ThOHCl (space group R3̄m), nanosheet, number of layers: 1 | MACE-MPA-0+D3(BJ) (machine-learned potential) | heat of formation: -2.50 eV/atom
Ba₃Au₂Zn₂P₄ (space group P3̄m1), Ga_Zn, 1 out of 8 | PBEsol | density of electronic states g(E) within roughly 0.4 eV on either side of the Fermi level: 0.248 states/eV per atom
GdCrO₄ zircon(110) slab, d_slab = 5.1 Å | PBEsol+DMFT | long-time d-shell moment in the paramagnet (maximum over sites): 0.994 μB | highest instantaneous on-site magnetic moment of the d electrons: 1.796 μB | quasiparticle mass enhancement factor m*/m_b: 2.850
InGa₅Al₂N₈ (space group P4̄m2), Va_N (q = 0) (next to 1 Al, 2 Ga and 1 In), 32-atom supercell | r2SCAN | average nearest-neighbor outward relaxation at the defect site: -0.054 Å | max. displacement of host atoms: 0.386 Å
beta-MoB(100) slab (space group Cmcm), d_slab = 9.4 Å | AM05 | WF: 4.07 eV
Sr₂ScO₃F(100) slab (space group P4/nmm), d_slab = 4.0 Å | r2SCAN | specific surface energy: 0.81 J m-2
cotunnite HfO₂, Mg_Hf, 1 out of 8 | r2SCAN+rVV10 (remark: doubtful: it includes the strain energy of another functional's geometry) | substitution energy E_sub: 7.69 eV
BaPtN (space group P42/mmc), Pb substituting for Pt, 1 in 8 | WC | substitution energy E_sub: 3.05 eV